DFT results

Within r2SCAN, the Cr_Ga defect in GaAs (charge-neutral, N↑ − N↓ = 3) (remark: rough, as its electronic state depends on the k-points) is found to have a Cr off-site displacement Δr of 0.07 Å.